Simulation summary

| formula | case | functional | remark | segregation energy from a substitutional site in bulk CuAl2 (negative if bound) [eV] |
|---|---|---|---|---|
| Cl at the Al site of the metastable Σ5 (310)[001] symmetric tilt boundary in θ-phase CuAl<sub>2</sub> | substitutional at an Al site 0.7 Å from the GB plane, one solute per 0.91 nm² | r2SCAN meta-GGA | not checked against measurements; a lower structure may exist; the solute relaxes over 1 Å off that site | -0.71 |